rhombohedral PtNiF$_6$ (R$\bar{3}$, #148) was studied in GW (G0W0 from r2SCAN), where its computed band-gap energy equals 4.54 eV.
rhombohedral GaZnAg$_2$Sc$_4$ (R$\bar{3}$m, #166) was studied in r2SCAN meta-GGA, where its heat of formation equals -0.41 eV/atom.
Within r2SCAN meta-GGA, hexagonal MnZr$_3$Sc$_3$Te$_2$ (P$\bar{6}$2m, #189) is found to have a number of 3d electrons per scandium atom in filled states of 1.9, a normalized first moment of the occupied Sc 3d projected density of states about E$_F$ of -1.57 eV, a number of 4d electrons per zirconium atom in filled states of 3.3, a normalized first moment of the occupied Zr 4d projected density of states about E$_F$ of -1.58 eV, a number of 3d electrons per manganese atom in filled states of 5.7 and a normalized first moment of the occupied Mn 3d projected density of states about E$_F$ of -2.52 eV.
monoclinic PuAgNa$_2$Br$_6$ (P2$_1$/c, #14) was studied in r2SCAN+U, where its Pu local moment equals 4.81 μB.